Computed values

Crystal, Case, Functional, Remark, Isotropic ¹⁷O hyperfine coupling [MHz], Principal ¹⁷O hyperfine value (smallest in size) [MHz], Principal ¹⁷O hyperfine value (middle in size) [MHz], Principal ¹⁷O hyperfine value (largest in size) [MHz]
"a-InGaZnO4 (low density, 5.53 g/cc)", "O atom (neighbours In at 2.13 Å (which has 4 O), In at 2.21 Å (4 O), In at 2.28 Å (5 O), In at 2.29 Å (6 O); 3.08 Å from the defect) at an O vacancy (charge +1; the missing O was bonded to 4 In; nearest metals In at 2.2 Å, In at 2.3 Å, In at 2.5 Å, In at 2.5 Å and Ga at 3.5 Å)", DFT (r2SCAN), not checked against measurements; a learned potential made the glass; this form is never the stable one in HSE06, -96.0, -78.0, -79.0, -130